First-principles data

TASK run on H interstitial close to the Si(001)/Si4O5N2 interface, 0.5 Å on the Si side of interface 2, coordinated by 1 N at charge +1 and by 1 Si at charge -1 (remark: one site in one model; a metastable level in HSE06; its depth differs with its charge; the same calculation in HSE06 missed its lab check) finished: defect level (+1/0) above E_V of silicon = 0.90 eV
DFT-HSE06 run on an N dangling bond (backed by two Si) near the interface of Si3N4 on Si(001), 4.2 Å into the amorphous Si3N4 from interface 2 (remark: one site in one model; one charge is only metastable; this method missed its lab check) finished: defect level (+1/0) above E_V of silicon = -1.31 eV
TASK run on Si dangling bond (backed by two O and one Si) with P in place of the Si near the interface of SiO2 on Si(110), distance from interface 1 into the amorphous SiO2: 1.4 Å (remark: one site in one model; one charge is only metastable; the same calculation in HSE06 missed its lab check) finished: defect level (+1/0) above E_V of silicon = -0.58 eV
TASK run on O vacancy near the interface of HfO2 on SiO2 on Si(001), 0.1 Å into the amorphous HfO2 from interface 2, the first interface of SiO2 with HfO2, at a site bonded to 2 Hf + 1 Si (remark: one site in one model; one charge is only metastable; the defect moves or rebonds away from this site; includes a wider rearrangement of the stack; not converged with the cell's size; a lower structure may be missing; the same calculation in HSE06 missed its lab check) finished: defect level (+2/+1) above E_V of silicon = 2.02 eV
HISS run on O vacancy with added 2 H near the interface of HfO2 on Si(001), 0.3 Å into the amorphous HfO2 from interface 1, the upper (001) face of Si against HfO2 (remark: one site in one model; one charge is only metastable; the same calculation in HSE06 missed its lab check) finished: defect level (+1/0) above E_V of silicon = -0.61 eV
HISS run on complex of added H and an N dangling bond (two Si nearest neighbors) in the vicinity of the Si2N2O/Si(001) interface, distance from interface 1 into the amorphous Si2N2O: 0.4 Å (remark: one site in one model; a metastable level in HSE06; a lower structure may be missing; its depth differs with its charge; the same calculation in HSE06 missed its lab check) finished: defect level (+2/+1) above E_V of silicon = 0.20 eV
DFT-HSE06 run on near-interface O vacancy with incorporated H in the Al2O3/Si(001) stack, 0.2 Å into the amorphous Al2O3 from interface 1, the upper (001) face of Si against Al2O3 (remark: one site in one model; its depth differs with its charge; this method missed its lab check) finished: defect level (+1/-1) above E_V of silicon = 0.87 eV
DFT-r2SCAN run on an O vacancy near the interface of Hf0.5Zr0.5O2/SiO2 on Si(001), 2.3 Å into the amorphous SiO2 from interface 3, the second interface of SiO2 with Hf0.5Zr0.5O2, at a site bonded to 2 Si (remark: one site in one model; one charge is only metastable; includes a wider rearrangement of the stack; not converged with the cell's size; the same calculation in HSE06 missed its lab check) finished: defect level (+2/0) above E_V of silicon = -0.40 eV